Simulation summary

GGA-PBEsol predicts that the Ni2Ga2Ge(01-12) surface (space group P-3m1, No. 164) (non-spin-polarized) has a surface energy of 1.21 J/m2. r2SCAN+rVV10 gives Bi3O2S3 (space group I4/mmm, No. 139) a density of 7.63 g/cm³, an energy above competing phases of 31 meV/atom and a cohesive energy of 3.66 eV/atom.